compound	space group	method	DOS at the Fermi level [per eV per atom]
intermetallic SrMg	Pm-3m	r²SCAN	0.89
intermetallic NbV<sub>5</sub>W<sub>6</sub>	Immm	r²SCAN	0.79